{"formula": "tetragonal hafnium oxide", "xc": "PBE", "remark": "doubtful: it includes the strain energy of another functional's geometry", "energy relative to the Pca21 phase [meV per atom]": 26.03}
{"formula": "anatase-type zirconia", "xc": "MACE-MPA-0 (machine-learned potential)", "energy relative to the Pca21 phase [meV per atom]": -2.17}